formula  system  functional  Sc 4s share of the extra electron's orbital in the relaxed anion [%]  Sc 3d share of the extra electron's orbital in the relaxed anion [%]  share of the extra electron's orbital in the relaxed anion that lies outside the free atoms' occupied shells [%]  root-mean-square radius of the extra electron's orbital in the relaxed anion [Å]
gaseous Sc(OH)(OEt)2  name: diethoxo(hydroxo)scandium  ωB97M-V//ωB97X-D3(BJ)  40  28  29  2.6